First-principles data

We ran r²SCAN on ScTiIr2 [P4/mmm] and found that its elastic constant (C11) is 372 GPa, its elastic constant (C12) is 98.6 GPa, its elastic constant (C13) is 137 GPa, its elastic constant (C33) is 313 GPa, its elastic constant (C44) is 82.4 GPa and its elastic constant (C66) is 74.1 GPa.